DFT results

| compound | case | functional | remark | result |
|---|---|---|---|---|
| addition channel of the gas-phase MoOF₄ + H₂ reaction leading to MoH(OH)F₄ | - | PW6B95-D3(BJ)//ωB97X-D3(BJ) | not checked against measurements | reaction enthalpy at 298 K 122.1 kJ/mol |
| gas-phase reaction SiMe4 + H2S → SiMe3(SH) + CH4 | - | ωB97M-V//PBE0-D3(BJ) | not checked against measurements | reaction enthalpy at 298 K -64.6 kJ/mol; Gibbs energy of reaction at 298 K and 1 bar -67 kJ/mol; Gibbs energy of reaction at 500 K and 1 bar -69 kJ/mol; Gibbs energy of reaction at 700 K and 1 bar -70 kJ/mol |
| gas-phase reaction BiPh3 + H2O → BiPh2(OH) + C6H6 | - | PBE0-D3(BJ) | not checked against measurements | reaction enthalpy at 298 K -19.4 kJ/mol; reaction entropy at 298 K and 1 bar 23 J/(mol K) |
| gas-phase reaction Mo(NtBu)2(NMe2)2 + H2 → Mo(NtBu)2H(NMe2) + HNMe2 | - | r2SCAN-D4//PBE0-D3(BJ) | not checked against measurements | reaction enthalpy at 298 K 56.4 kJ/mol |
| the gas-phase addition MoOCl3 + BH3 → MoH(BH2O)Cl3 | - | r2SCAN-D4//ωB97X-D3(BJ) (ωB97X-V for some structures) | not checked against measurements | reaction enthalpy at 298 K -82.7 kJ/mol |
| gas-phase reaction InI3 + NH3 → InI2(NH2) + HI | - | PBE0-D3(BJ) | not checked against measurements | reaction enthalpy at 298 K 129.3 kJ/mol; reaction entropy at 298 K and 1 bar 18 J/(mol K) |
| gas-phase reaction ZnEt2 + NH3 → ZnEt(NH2) + C2H6 | - | ωB97M-V//PBE0-D3(BJ) | not checked against measurements | reaction enthalpy at 298 K -48.4 kJ/mol; Gibbs energy of reaction at 298 K and 1 bar -51 kJ/mol; Gibbs energy of reaction at 500 K and 1 bar -53 kJ/mol; Gibbs energy of reaction at 700 K and 1 bar -55 kJ/mol |
| gas-phase reaction Bi(NiPr2)3 → BiH(NiPr2)2 + iPrN=CMe2 | - | ωB97M(2)//PBE0-D3(BJ) | not checked against measurements | reaction enthalpy at 298 K 54.8 kJ/mol |
| the gas-phase oxidative addition Ru(CO)3 + H2 → RuH2(CO)3 | - | CCSD(T)//ωB97X-D3(BJ) | the same calculation in ωB97M-V missed its lab check on transition metals' reaction enthalpies | reaction enthalpy at 298 K -120.7 kJ/mol |
| gas-phase reaction Ru(C2H5)Cp(CO)2 + SiF(OSiH3)3 → RuCpF(CO)2 + Si(OSiH3)3(CH2CH3) | second reactant: a molecular model of a fluoride; surface modeled: silica | r2SCAN-D4//ωB97X-D3(BJ) | not checked against measurements | reaction enthalpy at 298 K 135.5 kJ/mol |
| gas-phase reaction BEtCl2 → BHCl2 + C2H4 | - | r2SCAN-D4//PBE0-D3(BJ) | not checked against measurements | reaction enthalpy at 298 K 152.5 kJ/mol |
| the gas-phase reaction cyclo[C(CH3)CH2CH2CHCHCH] → cyclo[C(CH2)CH2CHCHCHCH] + H2 | - | optB88-vdW//PBE0-D3(BJ) | not checked against measurements | reaction enthalpy at 298 K 96.7 kJ/mol |
| gas-phase reaction CH2CHCCH → CH2CCCH + H | - | ωB97M(2)//PBE0-D3(BJ) | - | reaction enthalpy at 298 K 425.8 kJ/mol |
| gas-phase reaction Zr(NHtBu)(OMe)3 → Zr(NH2)(OMe)3 + Me2C=CH2 | - | PBE0-D3(BJ) | not checked against measurements | reaction enthalpy at 298 K 76.3 kJ/mol; reaction entropy at 298 K and 1 bar 192 J/(mol K) |
| gas-phase reaction GeH3(NHMe) → GeH4 + HN=CH2 | - | PBE0-D3(BJ) | not checked against measurements | reaction enthalpy at 298 K 111.2 kJ/mol; reaction entropy at 298 K and 1 bar 129 J/(mol K) |
| gas-phase reaction Al(N(CH3)2)2(iPr-amd) → Al(CH3CH(CH3)NC(CH2)NCH(CH3)CH3)(N(CH3)2) + HN(CH3)2 | iPr-amd: N,N'-diisopropylacetamidinate | CCSD(T)//PBE0-D3(BJ) | not checked against measurements | reaction enthalpy at 298 K 227.8 kJ/mol |
| gas-phase reaction cyclo[C(CH3)(SiCl3)CHCHCHCH] → cyclo[C(CH2)CHCHCHCH] + SiHCl3 | - | ωB97M-V//PBE0-D3(BJ) | not checked against measurements | reaction enthalpy at 298 K 138.5 kJ/mol |
| gas-phase reaction HfCp2Cl2 + HF → HfCp2FCl + HCl | - | PBE0-D3(BJ) | - | reaction enthalpy at 298 K -5.3 kJ/mol; reaction entropy at 298 K and 1 bar 12 J/(mol K) |
| SnCl₄ + SiHCl₃ → Sn(SiCl₃)Cl₃ + HCl (silylation, gas phase) | - | CCSD(T)//ωB97X-D3(BJ) | not checked against measurements | reaction enthalpy at 298 K 51.1 kJ/mol |
| gas-phase reaction La(OMe)3 + H2O → La(OH)(OMe)2 + MeOH | - | CCSD(T)//PBE0-D3(BJ) | not checked against measurements | reaction enthalpy at 298 K 6.7 kJ/mol |
| gas-phase reaction WO2Cl2 → WO2Cl + Cl | - | r2SCAN-D4//PBE0-D3(BJ) | - | reaction enthalpy at 298 K 457.0 kJ/mol |
| gas-phase reaction HF + SiH(NH2)3 → H2 + SiF(NH2)3 | second reactant: a molecular model of a hydride on nitride; surface modeled: silicon nitride | ωB97M-V//ωB97X-D3(BJ) | not checked against measurements | reaction enthalpy at 298 K -157.3 kJ/mol; Gibbs energy of reaction at 100 °C and 1 bar -148.6 kJ/mol; Gibbs energy of reaction at 200 °C and 1 bar -146.5 kJ/mol; Gibbs energy of reaction at 300 °C and 1 bar -144.7 kJ/mol; Gibbs energy of reaction at 400 °C and 1 bar -143.0 kJ/mol |
| gas-phase reaction CH3C(O)OH + Si(OH)3(Si(OH)3) → SiH(OH)3 + Si(OH)3(OC(O)(CH3)) | second reactant: a molecular model of an oxygen vacancy, which is an Si-Si bond; surface modeled: silica | CCSD(T)//ωB97X-D3(BJ) | not checked against measurements | reaction enthalpy at 298 K -138.0 kJ/mol |
| gas-phase reaction MoCl4(thf)2 + H2 → MoHCl3(thf)2 + HCl | thf: tetrahydrofuran | ωB97M(2)//PBE0-D3(BJ) | not checked against measurements | reaction enthalpy at 298 K 117.3 kJ/mol |
| the gas-phase reaction SiMe3(NMe2) + HF → SiMe3F + HNMe2 | - | ωB97M-V//PBE0-D3(BJ) | not checked against measurements | reaction enthalpy at 298 K -95.1 kJ/mol; Gibbs energy of reaction at 298 K and 1 bar -101 kJ/mol; Gibbs energy of reaction at 500 K and 1 bar -105 kJ/mol; Gibbs energy of reaction at 700 K and 1 bar -109 kJ/mol |
| the gas-phase ligand exchange Cu(Me-amd) + Al(CH3)3 → Cu(CH3) + Al(Me-amd)(CH3)2 | Me-amd: N,N'-dimethylacetamidinate | r2SCAN-D4//ωB97X-D3(BJ) | not checked against measurements | reaction enthalpy at 298 K -134.7 kJ/mol |
| gas-phase reaction Al(CH3CH(CH2)CH3)2(Me-amd) → Al(CH3CH(CH2)CH3)(Me-amd)(CH2) + CH3CHCH3 | Me-amd: N,N'-dimethylacetamidinate | ωB97M(2)//PBE0-D3(BJ) | not checked against measurements | reaction enthalpy at 298 K 349.7 kJ/mol |
| addition channel of the gas-phase MoO₂F₂ + SiH₂Cl₂ reaction leading to MoO(SiH₂ClO)ClF₂ | - | CCSD(T)//ωB97X-D3(BJ) | not checked against measurements | reaction enthalpy at 298 K -39.3 kJ/mol |
| the gas-phase ligand exchange SiHCl3 + SiH(CH3)3 → SiH2Cl2 + SiCl(CH3)3 | - | PBE0-D3(BJ)//ωB97X-D3(BJ) | not checked against measurements | reaction enthalpy at 298 K -20.7 kJ/mol |
| the gas-phase reaction CoF2 + SiH4 → CoHF + SiH3F | - | r2SCAN-D4//PBE0-D3(BJ) | not checked against measurements; the program warned about an electronic state | reaction enthalpy at 298 K 0.1 kJ/mol |
| gas-phase reaction Ir(MeCp)(chd) → IrH(chd) + cyclo[C(CH2)CHCHCHCH] | chd: 1,3-cyclohexadiene | PBE0-D3(BJ) | not checked against measurements | reaction enthalpy at 298 K 379.8 kJ/mol; reaction entropy at 298 K and 1 bar 189 J/(mol K) |
| gas-phase reaction MoOF4 + Si(OCH3)(OSiH3)3 → MoO(OSi(OSiH3)3)F3 + CH3F | second reactant: a molecular model of a methoxy group; surface modeled: silica | PW6B95-D3(BJ)//ωB97X-D3(BJ) | not checked against measurements; the new group bends back onto the metal, which a surface may not allow | reaction enthalpy at 298 K -24.3 kJ/mol |